Computed values

According to derived from DFT (r²SCAN), Ag2CdSiTe3Se (P1, No. 1) has a band gap of the r2SCAN run from which G0W0 starts of 1.10 eV.

According to derived from DFT (r²SCAN), ordered Mg0.8Cd0.2S (R3m, No. 160) has a band gap of the r2SCAN run from which G0W0 starts of 2.85 eV.

According to derived from DFT (r²SCAN), Bi12GeO20 (I23) has a band gap of the r2SCAN run from which G0W0 starts of 2.94 eV.

According to derived from DFT (r²SCAN), trilithium nitride (P6/mmm, No. 191) has a band gap of the r2SCAN run from which G0W0 starts of 1.48 eV.

At the derived from DFT (r²SCAN) level, Ag2GaAlO4 (P-3m1, No. 164) shows a band gap of the r2SCAN run from which G0W0 starts of 1.49 eV.

According to derived from DFT (r²SCAN), cubic lutetium(III) oxide has a band gap of the r2SCAN run from which G0W0 starts of 4.10 eV.

According to derived from DFT (r²SCAN), BeSiP2 (I-42d) has a band gap of the r2SCAN run from which G0W0 starts of 1.46 eV.

At the derived from DFT (r²SCAN) level, BaS4O13 (C2/c, No. 15) shows a band gap of the r2SCAN run from which G0W0 starts of 5.73 eV.